First-principles data

We ran RPBE on rescaled r2SCAN geometries on a free-standing wire, 0.58 nm across and running along [010], of RhSi (rhodium silicide) [Pnma] (periodic Rh₃Si₃ cell of 6 atoms, current parallel to the wire, at 300 K) (remark: not checked against measurements) and found that its ballistic conductance Gb is 1.98 G₀, its conductance per unit cross-section in the ballistic limit is 0.566 ×10¹⁵ S/m², its ballistic conductance per unit area normalised by its bulk value is 1.55 and its (σ/τ)/(σ/τ)_bulk at equal constant τ is 1.04.
When a free-standing wire, 1 nm across and running along [010], of NiSi (nickel silicide) [Pnma] (periodic Ni₁₁Si₁₁ cell of 22 atoms, current parallel to the wire, at 300 K) is calculated with RPBE on rescaled r2SCAN geometries (remark: not checked against measurements), the ballistic conductance at -0.2 eV relative to the Fermi level is 6.27 G₀, the ballistic conductance at -0.1 eV relative to the Fermi level is 7.42 G₀, the ballistic conductance at +0.1 eV relative to the Fermi level is 5.87 G₀ and the ballistic conductance at +0.2 eV relative to the Fermi level is 7.36 G₀.
We ran PBEsol on rescaled r2SCAN geometries on a free-standing wire, 0.63 nm across and running along [110], of Rh [Fm3̄m] (longitudinal transport at 300 K, 6 atoms per period) (remark: not checked against measurements; functionals differ widely on its moments) and found that its ballistic conductance Gb is 6.99 G₀, its conductance per unit cross-section in the ballistic limit is 1.79 ×10¹⁵ S/m², its ballistic conductance per unit area normalised by its bulk value is 0.768, its (σ/τ)/(σ/τ)_bulk at equal constant τ is 0.333 and its percentage of ballistic conductance from the spin channel that dominates transport is 50 %.
We ran r²SCAN on a free-standing wire, 1.84 nm across and running along [110], of Ir-Al compound IrAl [Pm3̄m] (periodic Al₄₂Ir₄₂ cell of 84 atoms, current parallel to the wire, at 300 K) (remark: not checked against measurements; the k-mesh may miscount a channel) and found that its ballistic conductance Gb is 11.2 G₀, its conductance per unit cross-section in the ballistic limit is 0.327 ×10¹⁵ S/m², its ballistic conductance per unit area normalised by its bulk value is 1.07 and its (σ/τ)/(σ/τ)_bulk at equal constant τ is 0.524.
We ran r²SCAN on a free-standing wire, 0.44 nm across and running along [111], of Ru-Al compound RuAl [Pm3̄m] (periodic Al₃Ru₃ cell of 6 atoms, current parallel to the wire, at 300 K) (remark: not checked against measurements; magnetic here, unlike the bulk, perhaps spuriously) and found that its ballistic conductance at -0.2 eV relative to the Fermi level is 2.20 G₀, its ballistic conductance at -0.1 eV relative to the Fermi level is 2.33 G₀, its ballistic conductance at +0.1 eV relative to the Fermi level is 1.07 G₀ and its ballistic conductance at +0.2 eV relative to the Fermi level is 1.55 G₀.
When a free-standing wire, 0.42 nm across and running along [110], of CoSi (cobalt silicide) [P2₁3] (periodic Co₄Si₄ cell of 8 atoms, current parallel to the wire, at 300 K) is calculated with r²SCAN (remark: not checked against measurements; partly reconstructed from the ideal cut; magnetic here, unlike the bulk, perhaps spuriously), the ballistic conductance at -0.2 eV relative to the Fermi level is 0.646 G₀, the ballistic conductance at -0.1 eV relative to the Fermi level is 0.0330 G₀, the ballistic conductance at +0.1 eV relative to the Fermi level is 0.0749 G₀ and the ballistic conductance at +0.2 eV relative to the Fermi level is 1.02 G₀.
We ran r²SCAN on a free-standing 0.75 nm diameter [111] nanowire of Ta [Im-3m] (7 atoms per repeat, 300 K, current along the wire) (remark: not checked against measurements; magnetic here, unlike the bulk, perhaps spuriously; functionals differ widely on its moments) and found that its ballistic conductance Gb is 5.61 G₀, its conductance per unit cross-section in the ballistic limit is 0.983 ×10¹⁵ S/m², its ballistic conductance per unit area normalised by its bulk value is 0.576, its (σ/τ)/(σ/τ)_bulk at equal constant τ is 0.477 and its percentage of ballistic conductance from the spin channel that dominates transport is 50 %.
We ran r²SCAN on a free-standing wire, 0.75 nm across and running along [100], of Mo [Im3̄m] (longitudinal transport at 300 K, 9 atoms per period) (remark: not checked against measurements; magnetic here, unlike the bulk, perhaps spuriously; functionals differ widely on its moments; another spin state competes) and found that its ballistic conductance Gb is 10.9 G₀, its conductance per unit cross-section in the ballistic limit is 1.89 ×10¹⁵ S/m², its ballistic conductance per unit area normalised by its bulk value is 1.53, its (σ/τ)/(σ/τ)_bulk at equal constant τ is 1.16 and its relative contribution of the majority spin channel to the total ballistic conductance is 51 %.
When a free-standing wire, 0.55 nm across and running along [100], of Al [Fm3̄m] (longitudinal transport at 300 K, 6 atoms per period) is calculated with PBEsol on rescaled r2SCAN geometries (remark: not checked against measurements; partly reconstructed from the ideal cut), the ballistic conductance Gb is 5.03 G₀, the conductance per unit cross-section in the ballistic limit is 1.61 ×10¹⁵ S/m², the ballistic conductance per unit area normalised by its bulk value is 1.04 and the (σ/τ)/(σ/τ)_bulk at equal constant τ is 0.993.
We ran r²SCAN on a free-standing wire, 0.55 nm across and running along [110], of Ag [Fm3̄m] (longitudinal transport at 300 K, 4 atoms per period) (remark: not checked against measurements) and found that its ballistic conductance at -0.2 eV relative to the Fermi level is 2.97 G₀, its ballistic conductance at -0.1 eV relative to the Fermi level is 3.00 G₀, its ballistic conductance at +0.1 eV relative to the Fermi level is 3.00 G₀ and its ballistic conductance at +0.2 eV relative to the Fermi level is 3.04 G₀.
We ran RPBE on rescaled PBEsol geometries on a free-standing wire, 0.85 nm across and running along [0001], of Co [P6₃/mmc] (longitudinal transport at 300 K, 22 atoms per period) (remark: not checked against measurements) and found that its ballistic conductance at -0.2 eV relative to the Fermi level is 8.66 G₀, its ballistic conductance at -0.1 eV relative to the Fermi level is 6.55 G₀, its ballistic conductance at +0.1 eV relative to the Fermi level is 7.82 G₀ and its ballistic conductance at +0.2 eV relative to the Fermi level is 8.27 G₀.
We ran PBEsol on rescaled r2SCAN geometries on a free-standing 0.78 nm diameter [100] nanowire of ZrN [Fm-3m] (18 atoms per repeat, as Zr9N9, 300 K, current along the wire) (remark: not checked against measurements) and found that its ballistic conductance Gb is 6.35 G₀, its conductance per unit cross-section in the ballistic limit is 1.06 ×10¹⁵ S/m², its ballistic conductance per unit area normalised by its bulk value is 0.998 and its (σ/τ)/(σ/τ)_bulk at equal constant τ is 0.808.
When a free-standing wire, 0.65 nm across and running along [101̄0], of WC (tungsten carbide) [P6̄m2] (periodic W₈C₈ cell of 16 atoms, current parallel to the wire, at 300 K) is calculated with RPBE on rescaled r2SCAN geometries (remark: not checked against measurements; functionals differ widely on its moments), the ballistic conductance at -0.2 eV relative to the Fermi level is 2.39 G₀, the ballistic conductance at -0.1 eV relative to the Fermi level is 0.417 G₀, the ballistic conductance at +0.1 eV relative to the Fermi level is 0.428 G₀ and the ballistic conductance at +0.2 eV relative to the Fermi level is 1.92 G₀.
When a free-standing wire, 0.79 nm across and running along [100], of Al-Ti compound Al₃Ti [I4/mmm] (D022 structure, 12 atoms per repeat, as Al9Ti3, 300 K, current along the wire) is calculated with RPBE on rescaled r2SCAN geometries (remark: not checked against measurements; very sensitive to the Fermi level), the ballistic conductance at -0.2 eV relative to the Fermi level is 2.88 G₀, the ballistic conductance at -0.1 eV relative to the Fermi level is 2.79 G₀, the ballistic conductance at +0.1 eV relative to the Fermi level is 1.89 G₀ and the ballistic conductance at +0.2 eV relative to the Fermi level is 2.45 G₀.
We ran r²SCAN on a free-standing 1.04 nm diameter [110] nanowire of W [Im-3m] (24 atoms per repeat, 300 K, current along the wire) (remark: not checked against measurements; magnetic here, unlike the bulk, perhaps spuriously) and found that its ballistic conductance at -0.2 eV relative to the Fermi level is 8.36 G₀, its ballistic conductance at -0.1 eV relative to the Fermi level is 8.20 G₀, its ballistic conductance at +0.1 eV relative to the Fermi level is 7.15 G₀ and its ballistic conductance at +0.2 eV relative to the Fermi level is 7.00 G₀.
We ran PBEsol on rescaled r2SCAN geometries on a free-standing wire, 1.31 nm across and running along [111], of Au [Fm3̄m] (longitudinal transport at 300 K, 55 atoms per period) (remark: not checked against measurements) and found that its ballistic conductance Gb is 12.6 G₀, its conductance per unit cross-section in the ballistic limit is 0.738 ×10¹⁵ S/m², its ballistic conductance per unit area normalised by its bulk value is 0.862 and its (σ/τ)/(σ/τ)_bulk at equal constant τ is 0.493.